Calculated properties

| Compound | System | Theory | Remark | Shortest Al–Ta_surf bond distance [Å] | Largest Al(adsorbate)–Ta(surface) bond distance [Å] | z − z(top heavy atom of the adsorbate-free surface) [Å] |
|---|---|---|---|---|---|---|
| bare Ta(110) slab | Al atom (bonded to 4 Ta of the surface) of reacted AlCl3 (split into Al (on Ta) and 3 × Cl (on Ta)), areal coverage of 0.81 per square nanometer | r2SCAN+rVV10 | other products may be lower | 2.62 | 3.03 | 1.9 |